DFT results

compound, system, theory, remark, "energy of the highest occupied state of the initial slab, referenced to vacuum [eV]", lowest unoccupied orbital energy of the initial slab on the absolute vacuum scale [eV]
"Br-Si(100) surface (2×1, 1 Br on each dimer atom)", "etch step (*Si)2SiBr2 + F2(g) → (*Si)SiBr2F + *SiF (F2 breaking the Si-Si back bond; once the site has reacted with 1 Br2), in-plane cell area of 1.18 nm²", r2SCAN+rVV10, "includes the strain of a crowded layer; its k-points omit Γ, so the gap may be too wide; one ligand starts as a bridge to another atom", -5.82, -4.41